Simulation summary

Crystal; Space group; Method; Remark; Top optical phonon [cm-1]
PtPdSi4; P4/mmm, tetragonal; HISS; without LO-TO splitting; 422